First-principles data

| compound | space group | case | observed | theory | remark | result |
|---|---|---|---|---|---|---|
| Ga3Al2As3Sb2 | C2 | Ge substituting for As (next to 4 Al), 1 in 9 | - | DFT (r2SCAN) | - | a-axis lattice constant 5.841 Å; b 29.58 Å; lattice constant c 4.151 Å; average nearest-neighbor distance at the 4-coordinate dopant site 2.453 Å; ΔV_atom/V_atom 0.152 % |
| Ca5P3H | P63/mcm | neutral Ar in an interstitial position (Ar_i), vs. pure elements, 36 atoms/cell | - | SOGGA | doubtful: it includes the strain energy of another functional's geometry | E_f 3.29 eV |
| Rb2NaRhF6 | Fm-3m | (110) surface plane, slab thickness = 6.0 Å | - | DFT (r2SCAN) | - | E_surf 0.52 J m-2 |
| InAl3Ga2Se5S | Cm | - | - | r2SCAN+D3(BJ) | - | formation enthalpy -0.79 eV per atom |
| Y5Co2Si | Fmmm | - | - | DFT (PBEsol) | - | a-axis lattice constant 10.35 Å; b 10.36 Å; lattice constant c 13.16 Å |
| ZrB12 | Fm-3m | (001) surface plane, slab thickness = 7.4 Å | - | optB88-vdW | - | mean density of states in a window of roughly ±0.2 eV centred on EF 0.244 states/eV per atom |
| Sb2Te3 | Fdd2 | Pb substituting for Sb (Pb_Sb), substitution level 1/12 | undoped Sb2Te3 (rhombohedral, R-3m): band gap = 0.3 eV | hybrid DFT (HSE06) | - | calculated width of the largest electronic gap close to EF 0.467 eV; calculated gap between the highest occupied and lowest unoccupied levels 0.000 eV |
| diamond cubic Sn | - | substitutional Co atom (Co_Sn), substitution level 1/32 | - | DFT (PBEsol) | - | energy of substitution 1.87 eV |
| Cs2LiCrBr6 | P-3m1 | (10-10) surface plane, slab thickness = 19.3 Å | - | DFT (PBEsol) | - | E_surf 0.10 J m-2 |
| Mo2Cr3Fe | R-3m | Pb substituting for Mo (Pb_Mo), substitution level 1/8 | - | DFT (r2SCAN) | doubtful: the cells may be in different spin or electronic states, so their differences needn't come from the stated change | energy of substitution 0.26 eV |
| Hf6FeTe2 | P31m | - | - | hybrid DFT (HSE06) | - | mean density of states in a window of roughly ±0.4 eV centred on EF 0.428 states/eV per atom |
| Li2PtH6 | Fm-3m | Cr substituting for Pt (Cr_Pt), substitution level 1/8 | - | MACE-MPA-0+D3(BJ) (machine-learned potential) | - | energy of substitution 3.38 eV |
| SrPtIn | P213 | (001) surface plane, slab thickness = 10.5 Å | - | HISS | - | work function Φ 3.58 eV |
| HfNb6Mo2 | C2/m | (001) surface plane, slab thickness = 9.3 Å | - | DFT (PBEsol) | - | work function Φ 3.68 eV |
| Hf2VS3Se3 | P1 | neutral S on the Hf site (S_Hf) (next to 4 S and 2 Se), vs. pure elements, 36 atoms/cell | - | SevenNet-l3i5 (machine-learned potential) | doubtful: it includes the strain energy of another functional's geometry | E_f 5.96 eV |
| MgPd2Cu | - | (110) surface slab, roughly 11 Å in thickness, outermost Cu sites occupied by Mn | - | WC | - | mean density of states in a window of roughly ±0.2 eV centred on EF 0.358 states/eV per atom; maximum local spin moment 4.040 Bohr magnetons |
| Fr2LiAlF6 | P-3m1 | neutral Ar in an interstitial position (Ar_i), periodic cell with 30 atoms | - | DFT (PBEsol) | - | calculated width of the largest electronic gap close to EF 6.352 eV; calculated gap between the highest occupied and lowest unoccupied levels 6.352 eV |
| MgPt7Ge2Bi2 | Fmmm | Al substituting for Ge (Al_Ge), substitution level 1/4 | - | SG4 | - | mean density of states in a window of roughly ±0.4 eV centred on EF 0.563 states/eV per atom |
| kagome-staircase Ni3V2O8 | - | Cu substituting for Ni (Cu_Ni) (site 2 of 2), substitution level 1/6 | - | hybrid DFT (HSE06) | - | calculated gap between the highest occupied and lowest unoccupied levels 2.904 eV; net spin magnetization integrated over the cell 11 Bohr magnetons; maximum local spin moment 1.703 Bohr magnetons |
| La2Sc4As2S | Cm | - | - | DFT (r2SCAN) | - | Sc–neighbour distance averaged over the 2 closest atoms 2.681 Å; La–neighbour distance averaged over the 2 closest atoms 2.990 Å |
| Sr2SnO4 | Cmce | - | - | SevenNet-l3i5 (machine-learned potential) | - | formation enthalpy -2.39 eV per atom |
| Ta2NbAsP2 | Amm2 | (010) surface plane, slab thickness = 5.0 Å | - | DFT (r2SCAN) | - | calculated E_gap 0.00 eV |
| NiAu4Ag | P4/mmm | (110) surface plane, slab thickness = 8.1 Å | - | r2SCAN+rVV10 | - | E_surf 1.54 J m-2 |
| PdTeI2 | - | ultrathin sheet | - | TASK | - | ionization potential (IP) 5.99 eV |